First-principles data

monoclinic MgMn₂Cl₆ (space group C2/m, #12)
functional: HSE06
remark: not the ground state; doubtful
hole mass (harmonic mean over directions): 2.410 m_e

tetragonal LiAgAl₂Se₄ (space group I4̄, #82)
functional: PBEsol
remark: doubtful
hole mass (harmonic mean over directions): 1.447 m_e

hexagonal zirconium(IV) selenide (space group P6₃mc, #186), isolated sheet, number of layers: 4
functional: LDA (VWN)
remark: doubtful: the gap is so narrow that the bands may be inverted
hole mass (harmonic mean over directions): 0.167 m_e

monoclinic aluminum orthoniobate (space group C2/c, #15)
functional: PBEsol
hole mass (harmonic mean over directions): 1.092 m_e
shear modulus (Hill average): 97.39 GPa
Young's modulus (Hill average): 256.1 GPa
Poisson's ratio (Hill average): 0.315
longitudinal speed of sound in a polycrystal: 8.157 km/s

orthorhombic Al₅P₃Sb₂ (space group Imm2, #44)
functional: r2SCAN
hole mass (harmonic mean over directions): 0.310 m_e

orthorhombic Al₅P₂Sb₃ (space group Imm2, #44)
functional: PBEsol
hole mass (harmonic mean over directions): 0.290 m_e
shear modulus (Hill average): 34.32 GPa
Young's modulus (Hill average): 87.29 GPa
Poisson's ratio (Hill average): 0.272
Vickers hardness (empirical estimate): 5.183 GPa

trigonal Y₄Cu₃AgSe₈ (space group P3m1, #156)
functional: r2SCAN
hole mass (harmonic mean over directions): 0.460 m_e
energy of mixing from YCuSe2 and YAgSe2 in the P3m1 structure: 6.919 meV/atom

tetragonal LaAuO (space group P4/nmm, #129)
functional: r2SCAN
hole mass (harmonic mean over directions): 0.545 m_e